According to PBEsol, In5N2P2Sb (No. 160) (at a pressure of 1 GPa) has a calculated E_gap of 0.00 eV.
At the PET-OMat-S (machine-learned potential) level, the lanthanum gold germanide La4Au3Ge (No. 25) (remark: without LO-TO splitting) shows an ω_max(Γ) of 135 cm-1.